DFT results

We ran rev-vdW-DF2 on the (112) slab of tetragonal MoSi₂ with one Cl atom substituted at the Mo site 3.1 Å below its Si-terminated surface (Cl relaxes off the site) (remark: this method missed its lab check on pure metals) and found that its energy to replace one molybdenum atom with chlorine, referred to gaseous HCl less half a molecule of H₂ and to solid molybdenum is 5.33 eV and its segregation energy ΔE_seg referenced to a like site 5.0 Å beneath the surface (negative values favour this site) is -0.94 eV.
When substitutional B on the Ti site 4.5 Å below the Si-terminated C49-TiSi₂(021) surface (axes a < c < b, B relaxes off the site) is calculated with RPBE on rescaled rev-vdW-DF2 geometries (remark: the same calculation in rev-vdW-DF2 missed its lab check on pure metals; the real surface would probably be partly covered by its own adatoms; a host atom moved far off its site), the substitution energy of B for Ti (B referenced to gas-phase BH₃ minus 3/2 H₂, Ti to solid Ti) is 3.18 eV.